Computed values

At the RPBE level, the Ru(0001)/C/Ru(0001) sandwich (hcp Ru, 3.5 C atoms per nm²) (listed from the bottom up, close-packed rows parallel) (remark: the same calculation in r2SCAN missed its lab check; an idealized interface) shows an interface-stack work of separation, weakest plane of 4.19 J/m2.
According to r2SCAN+rVV10, (Zn, Ti)-codoped w-GaN with Zn on 25% and Ti on 25% of cation sites (stress-free, one quasi-random Ga24Zn12Ti12N48 cell) has a mean Born effective charge of Ga, ⊥ c of 2.81 e, a mean Born effective charge of gallium parallel to the c axis of 2.91 e, a mean Born effective charge of Zn, ⊥ c of 1.96 e, a mean Born effective charge of zinc parallel to the c axis of 2.11 e, a mean Born effective charge of Ti, ⊥ c of 3.62 e and a mean Born effective charge of titanium parallel to the c axis of 3.87 e.
According to r2SCAN on HSE06 geometries, Al on Si's site next to Al on Si's site in α-quartz SiO2 [P3221] (charge -1, spin 1/2, about C1 symmetry, nucleus: Al with 4 O at 1.70 to 1.81 Å, part of the defect, 1.81 Å from the atom with the most spin) has a ²⁷Al CQ of 8.88 MHz and a spin density integrated over the atom's Voronoi cell of -0.007 electrons.
At the ωB97X-D3(BJ) level, the gas-phase ligand exchange Zn(CH3)2 + Zn(C2H5)2 → Zn(C2H5)(CH3) + Zn(C2H5)(CH3) shows a ΔS‡ (298 K, 1 bar, singlet path, vs. separated reactants) of -166.5 J/(mol K) and a ΔZPVE from the separated reactants to the singlet TS of 1.7 kJ/mol.
According to r2SCAN + spin-orbit coupling, Li4Sr3Sb4 [Immm] (r2SCAN structure, axes a < b < c) (remark: without dispersion, so weakly bound layers or chains may lie too far apart) has a G/A (ballistic) across (111) of 0.0597 ×10¹⁵ S/m².
According to RPBE on r2SCAN+rVV10 geometries, individual Co atom on free-standing graphene with a pore-6 defect (six atoms of one ring removed) and 6 O substitutionals on the rim sites (remark: the same calculation in r2SCAN+rVV10 missed its lab check) has a binding energy at the most stable site, relative to the free atom (positive = bound) of 0.50 eV, an energy at the top of the pass-through barrier, relative to the atom far from the sheet of 0.58 eV, an energy relative to an adatom on the pristine sheet at its deepest site of -0.36 eV and an energy at the through-sheet saddle point with respect to an adatom on the defect-free sheet of 0.72 eV.
According to PBE0-D3(BJ), gaseous Ti(NMe2)4(py) (py: pyridine) has a dipole moment of 4.19 D, a HOMO level of -5.12 eV, a calculated HOMO–LUMO gap of 3.81 eV, a ZPE of 1094.7 kJ/mol, a standard molar entropy S°_m(298 K) of 702 J/(mol K) and a calculated harmonic wavenumber of the strongest IR absorption band of 2944 cm-1.
According to RPBE on PBEsol geometries, substitutional Y (W site) at the 1/2⟨111⟩ dislocation of edge character in cubic W [No. 229] (Burgers vector 1/2⟨111⟩, line along ⟨112⟩, glide plane (110), one defect per 7.7 Å of line) (remark: the same calculation in r2SCAN missed its lab check) has an Eb to the dislocation, positive if attractive of 2.21 eV.